Calculated properties

According to PBE+U, Gd<sub>3</sub>Au<sub>6</sub>Sn<sub>3</sub>Si<sub>2</sub> [Pmmn, #59] has a maximum local spin moment of 6.960 μB.